First-principles data

We ran r2SCAN on r2SCAN+rVV10 geometries on 2H-MoTe2 (space group P63/mmc) with Sn replacing 4.17% of the Mo atoms (5.4×10²⁰ cm⁻³) (bulk layered compound, periodic impurities in the neutral charge state, lattice vectors from r2SCAN+rVV10 before doping, SOC off) (remark: not checked against measurements) and found that its calculated band gap of the undoped host is 0.878 eV.
We ran LAK on r2SCAN geometries on GaAs (F-43m) at a substitutional Cl doping level of 6.9×10²⁰ cm⁻³ (As-site dopant fraction x = 3.12%) (periodic dopants (q = 0, site sym. mm2), undoped r2SCAN cell, w/o SOC) (remark: not checked against measurements) and found that its calculated band gap of the undoped host is 1.414 eV.
When MgZnO2 in space group Pmc2₁ with 3.12% Ge substitution on the Mg sublattice, 6.6×10²⁰ cm⁻³ (periodically doped ordered alloy, neutral impurities, r2SCAN cell parameters from before doping, excluding SOC) is calculated with TASK on r2SCAN geometries (remark: not checked against measurements), the calculated band gap of the undoped host is 3.782 eV.
When 2H-WSe2 (P63/mmc) with N on 1% of the Se sites (3.2×10²⁰ cm⁻³) (bulk layered crystal, periodic array of neutral dopants, at the undoped r2SCAN+rVV10 lattice, no spin-orbit coupling) is calculated with TASK on r2SCAN+rVV10 geometries (remark: not checked against measurements), the calculated band gap of the undoped host is 1.395 eV.
When ZnTe (F-43m) at a substitutional Ga doping level of 2.8×10²⁰ cm⁻³ (Zn-site dopant fraction x = 1.56%) (neutral dopant repeated periodically, cell clamped at the dopant-free r2SCAN+rVV10 lattice, SO coupling ignored) is calculated with r2SCAN meta-GGA (remark: not checked against measurements), the calculated band gap of the undoped host is 1.861 eV.
We ran TASK on r2SCAN geometries on diamond-structure Ge (Fd-3m) in which Zn replaces 0.781% of the atoms (N_Zn = 3.4×10²⁰ cm⁻³) (periodic dopants in charge state q = 0, undoped lattice parameters from r2SCAN, w/o SOC, CB edge taken as Ec(L)) (remark: not checked against measurements; the band edge that is followed isn't the host's outermost in this method) and found that its calculated band gap of the undoped host is 0.786 eV.
When Si3Ge:S (P-4m2, [S] = 7.5×10²⁰ cm⁻³, 6.25% of Ge sites) (periodically doped ordered alloy, neutral impurities, r2SCAN cell parameters from before doping, excluding SOC) is calculated with r2SCAN meta-GGA (remark: not checked against measurements), the calculated band gap of the undoped host is 0.553 eV.
When BAs (F-43m) at 6.25% Zn occupancy of the B site (2.3×10²¹ Zn atoms per cm³) (periodic charge-neutral doping, pristine r2SCAN lattice constants, SOC not included) is calculated with r2SCAN meta-GGA (remark: not checked against measurements), the calculated band gap of the undoped host is 1.368 eV.
We ran LAK on r2SCAN geometries on C-doped AlN (P63mc, 1.39% of Al sites substituted, 6.7×10²⁰ cm⁻³) (neutral dopant array, unrelaxed cell (undoped r2SCAN lattice), site symmetry m, SOC off) (remark: not checked against measurements) and found that its calculated band gap of the undoped host is 5.366 eV.
We ran TASK on r2SCAN geometries on InAlP2, P-4m2 phase, with 3.12% of P replaced by C (6.8 × 10^20 cm^-3) (periodically doped ordered alloy, neutral impurities, r2SCAN cell parameters from before doping, excluding SOC) (remark: not checked against measurements; the band edge that is followed isn't the host's outermost in this method) and found that its calculated band gap of the undoped host is 2.574 eV.
When GaP (F-43m) at a substitutional Sc doping level of 7.7×10²⁰ cm⁻³ (Ga-site dopant fraction x = 3.12%) (periodic charge-neutral doping, pristine r2SCAN lattice constants, SOC not included) is calculated with LAK on r2SCAN geometries (remark: not checked against measurements), the calculated band gap of the undoped host is 2.245 eV and the calculated gap between the doped cell's filled and empty bands (at the sampled k-points) is 2.130 eV.
We ran r2SCAN meta-GGA on rutile GeO2 (P42/mnm) doped with Zr on 4.17% of the Ge sites (1.5×10²¹ cm⁻³) (periodic charge-neutral doping, pristine r2SCAN lattice constants, SOC not included) (remark: not checked against measurements) and found that its calculated band gap of the undoped host is 2.453 eV and its calculated gap between the doped cell's filled and empty bands (at the sampled k-points) is 2.692 eV.
When InAs (F-43m) with Sn on 1.56% of the As sites (2.8×10²⁰ cm⁻³) (periodic array of neutral dopants, at the undoped r2SCAN+rVV10 lattice, no spin-orbit coupling) is calculated with r2SCAN meta-GGA (remark: not checked against measurements), the calculated band gap of the undoped host is 0.128 eV.
When GaAlAs2:Mg (P-4m2, [Mg] = 6.8×10²⁰ cm⁻³, 6.25% of Ga sites) (periodically doped ordered alloy, neutral impurities, r2SCAN cell parameters from before doping, excluding SOC) is calculated with TASK on r2SCAN geometries (remark: not checked against measurements), the calculated band gap of the undoped host is 1.996 eV.
We ran LAK on r2SCAN geometries on Mg-substituted Ge (Fd-3m, dopant site fraction 3.12%, dopant density 1.4×10²¹ cm⁻³) (periodic dopants in charge state q = 0, undoped lattice parameters from r2SCAN, w/o SOC, CB edge taken as Ec(L)) (remark: not checked against measurements) and found that its calculated band gap of the undoped host is 0.754 eV.
We ran LAK on r2SCAN geometries on InAlP2, P-4m2 phase, with 1.56% of P replaced by Te (3.4 × 10^20 cm^-3) (periodically doped ordered alloy, neutral impurities, r2SCAN cell parameters from before doping, excluding SOC) (remark: not checked against measurements) and found that its calculated band gap of the undoped host is 2.322 eV.
We ran LAK on r2SCAN geometries on Ge (Fd-3m) with O on 0.781% of the Ge sites (3.4×10²⁰ cm⁻³) (periodic array of neutral dopants, at the undoped r2SCAN lattice, site symmetry mm2, no spin-orbit coupling, conduction band edge taken at L) (remark: not checked against measurements) and found that its calculated band gap of the undoped host is 0.754 eV.
We ran TASK on r2SCAN geometries on rutile GeO2 (P42/mnm) with Cl at 1.04% of the O positions and a dopant density of 7.5 × 10²⁰ /cm³ (periodic charge-neutral doping, pristine r2SCAN lattice constants, SOC not included) (remark: not checked against measurements) and found that its calculated band gap of the undoped host is 3.378 eV.